When the band of the antisymmetric Hf-N stretch of N bonded to two C and Hf (mixed with the N-C stretch of CH2 bonded to C and N; rock of CH3 bonded to N; one mode per cell) at the reacting site after the step O-H* + Hf(NEtMe)4 → O-Hf(NEtMe)3* + HNEtMe on 2×1-reconstructed (100) face of germanium with each row consisting of identically oriented OH–Ge–Ge–H dimers (1.3 nm² per periodic cell) is calculated with PBEsol (remark: not checked against measurements; the product may have lower forms), the out-of-plane IR intensity per cell is 0.5 km/mol.

We ran PBEsol on HSE06 geometries on an Ir_In center in bixbyite In2O3 (charge +1, spin 1/2, on the In site with 6 O at a mean 2.18 Å, about Ci symmetry, nucleus: Ir with 6 O at 2.00 to 2.06 Å, part of the defect and with the most spin) (remark: transition-metal guests' couplings missed their lab check; much of the isotropic part may be the PAW potential's error; the PAW potential made test molecules' isotropic parts too large; the orbital term is left out, and may be large; the isotropic part lacks core polarization) and found that its isotropic ¹⁹³Ir hyperfine coupling a is -41.8 MHz.

When a Zn atom (bonded to 3 O and 1 H; to 4 O without the defect; 1.74 Å from the defect) at an O vacancy holding one H (charge -1; as H on metal; the missing O was bonded to 1 Ga and 3 Zn; nearest metals Ga at 1.6 Å, Zn at 1.7 Å, Zn at 2.1 Å, Zn at 2.2 Å and Zn at 3.0 Å) in amorphous Ga-Zn oxide (Ga:Zn = 1:5) is calculated with r2SCAN (remark: such values missed their lab check; a learned potential made the glass; it may ionize in a larger cell; metals trap two of the electrons, and in HSE06 such forms are almost never as stable as charge +1), the ⁶⁷Zn quadrupolar coupling constant C_Q is 32.1 MHz and the quadrupolar asymmetry parameter η_Q is 0.57.

We ran ωB97M-V//ωB97X-D3(BJ) on the gas-phase protolysis SiH(N(CH3)2)3 + HCl → SiCl(N(CH3)2)3 + H2 (remark: this method missed its lab check on activation energies) and found that its enthalpy of activation at 298 K (singlet pathway, from separated reactants) is 107.8 kJ mol⁻¹.

When a bilayer of GaSe-type Ga2SSe (Se-Ga-Ga-S from the bottom) on HfS2 in AbC BccB stacking (atomic planes listed from the bottom, A/B/C for anions, layers strained to share one in-plane unit cell) is calculated with LDA (remark: not checked against measurements), the vacuum-aligned VBM (upper-side vacuum) is -6.225 eV and the CBM energy referenced to the top-surface vacuum level is -5.567 eV.

We ran ωB97X-D3(BJ) on the gas-phase addition RuOF4 + HF → Ru(OH)F5 (remark: spin-contaminated) and found that its Hirshfeld partial charge on Ru in the reaction product is 0.93 e.

When dissolved K in WN (Pm-3m) (Δμ_i ≤ 0 and vacancy E_f ≥ 0 as the only bounds on the rich limits, no limits from other compounds) is calculated with RPBE on r²SCAN geometries (remark: not checked against measurements), the equilibrium interstitial diffusion activation energy Q in the W-rich limit, measured from its lowest-energy site is 3.70 eV and the equilibrium interstitial diffusion activation energy Q in the N-rich limit, measured from its lowest-energy site is 3.70 eV.

When B on Si's site near the interface of pseudomorphic Si0.75Ge0.25 on Si(001) (at a depth of 7.6 Å in the Si0.75Ge0.25 from interface 1) is calculated with HISS (remark: one site in one model; shallow levels aren't counted), the defect charge q stable over the whole Si0.75Ge0.25 bandgap is -1 e.

When an O atom (bonded to 3 In and 1 Zn; 2.83 Å from the defect) at interstitial H (charge -1; as H on metal; nearest metals Zn at 1.8 Å, In at 2.0 Å, In at 3.3 Å, In at 3.3 Å and In at 3.4 Å) in a-InZnO (In:Zn = 5:1) is calculated with r2SCAN (remark: such values missed their lab check; a learned potential made the glass; usually not the lowest form at this charge), the ¹⁷O QCC (C_Q) is 3.61 MHz and the quadrupolar asymmetry parameter η_Q is 0.61.

When the polar Pca2₁ phase of Hf0.5Zr0.5O2 with 6.25 cat.% Ge and 6.25 cat.% Ce (cell and ions relaxed to zero stress, single Hf14Zr14Ge2Ce2O64 SQS cell, single-domain state, 1 along the long axis, 3 along P measured from the fluorite phase) is calculated with HSE06 (remark: not checked against measurements), the elastic constant C11 is 253 GPa, the elastic constant C22 is 379 GPa, the elastic constant C33 is 385 GPa, the elastic constant C23 is 135 GPa, the elastic constant C13 is 80 GPa and the elastic constant C12 is 101 GPa.

We ran PBEsol on HSE06 geometries on an N dangling bond (backed by two Si) with added H (charge +1; spin moment 1 μB; 6.4 Å into the amorphous Si3N4 from the interface; nearest its centre are H at 0.5 Å, N at 0.5 Å and Si at 2.0 Å) in a stack of SiO2 on Si3N4 (remark: atoms' shifts narrowly missed their lab check; one small model of the interface) and found that its defect-induced initial-state N 1s core-level shift for one atom 0.5 Å from the defect center is 1.47 eV, its initial-state Si 2p core-electron binding energy shift (ΔCEBE) induced by the defect on one atom lying 2.0 Å from its centre, the lower in value of 2 classes at that radius is 0.73 eV, its defect-induced chemical shift of the silicon 2p binding energy (initial state, one atom, higher-valued of 2 environments at 2.0 Å from the defect centre) is 0.85 eV, its initial-state N 1s core-electron binding energy shift (ΔCEBE) induced by the defect on one atom lying 2.4 Å from its centre, the lower in value of 2 classes at that radius is 0.48 eV, its defect-induced chemical shift of the nitrogen 1s binding energy (initial state, one atom, higher-valued of 2 environments at 2.4 Å from the defect centre) is 1.49 eV and its defect-induced initial-state N 1s core-level shift for one atom 2.6 Å from the defect center is 0.84 eV.

We ran PBEsol on HSE06 geometries on Se on P's site next to a vacancy of P in zinc-blende InP (F-43m) (charge +1, spin 1/2, about C1 symmetry, nucleus: In with 4 P at 2.55 to 2.57 Å, 8.4 Å from the atom with the most spin) (remark: this charge is never the stable one; the isotropic part lacks core polarization) and found that its isotropic hyperfine coupling constant a_iso for ¹¹⁵In is 127 MHz and its axial hyperfine parameter b for indium-115 (with A∥ = a + 2b) is 6.66 MHz.